Within HSE06 on r²SCAN geometries, an O atom (bonded to 1 In and 2 Ga; 2.90 Å from the defect) at an O vacancy holding one H (charge -1; as H on metal; the missing O was bonded to 2 In and 1 Zn; nearest metals Zn at 1.7 Å, In at 1.7 Å, In at 2.3 Å, Zn at 3.2 Å and In at 3.3 Å) in reduced-density amorphous InGaZnO$_4$ (ρ = 5.53 g cm⁻³) (remark: such values missed their lab check; a learned potential made the glass; metals trap two of the electrons, and in HSE06 such forms are almost never as stable as charge +1) is found to have a quadrupole coupling C_Q of ¹⁷O of 4.17 MHz.